Calculated properties

formula	symmetry	theory	cell volume per atom [Å3/atom]
YOs4P12	Im-3	r2SCAN	15.5
Pt(IO3)4	P-1	r²SCAN+rVV10	14.6